Calculated properties

Calculations on the reaction [C2H4S2]H* + Hf(NMe2)4 → [C2H4S2]Hf(NMe2)3* + HNMe2 (Hf(NMe2)4 = tetrakis(dimethylamido)hafnium) at a full inhibitor layer of 1,2-ethanedithiol (bound by ethanedithiol + OH* → C2H5S2* + H2O; 3.3 per nm²) on a-HfO2 (6.7 OH/nm²) (cell footprint 1.19 nm², gas pressure set to 10 Pa) with transition-state theory on rev-vdW-DF2//r2SCAN+rVV10 (remark: not checked against measurements; one patch of a glass that a learned potential made; with estimated vibrations) yield a log10(net TOF / s⁻¹) at 150 °C, without competing reactions of 1.5, a log10(net TOF / s⁻¹) at 250 °C, without competing reactions of 0.5 and a log10(net TOF / s⁻¹) at 350 °C, without competing reactions of -0.1.